According to r2SCAN meta-GGA, copper dissolved at low concentration in HfTe [P6̄m2, no. 187] has an enthalpy of solution of Cu of 1.80 eV, a Cu dissolution enthalpy under solute-saturated conditions of 1.95 eV, a Cu-induced volume change per dopant atom of -5.7 Å^3 and an enthalpy of solution at saturation relative to that from the pure element of 0.15 eV.